First-principles data

Within r2SCAN+rVV10, the reaction [C6H17N2Si]* + Ru(PhEt)(Et-chd) → [C6H17N2Si]Ru(PhEt)* + Et-chd (Ru(PhEt)(Et-chd) = (1-ethyl-1,4-cyclohexadiene)(ethylbenzene)ruthenium) at a full inhibitor layer of bis(dimethylamino)dimethylsilane (bound by SiMe2(NMe2)2 → SiC6H17N2* + ½ H2; 1.9 per nm²) on bare Ru(0001) (1.57 nm² cell) (remark: not checked against measurements) is found to have a reaction energy from the separated reactants to the adsorbed products of 1.07 eV.
The reaction Hf(NMe2)4 → C8H23HfN4* + H* (by C-H scission; Hf(NMe2)4 = tetrakis(dimethylamido)hafnium) at a full inhibitor layer of (dimethylamino)trimethylsilane (bound by SiMe3(NMe2) → SiC5H14N* + ½ H2; 2.0 per nm²) on bare molybdenum(110) (1.54 nm² surface unit cell) was studied in rev-vdW-DF2//r2SCAN+rVV10 (remark: not checked against measurements; the inhibitors move aside, over an unknown barrier), where its reaction energy from the separated reactants to the adsorbed products equals 0.35 eV.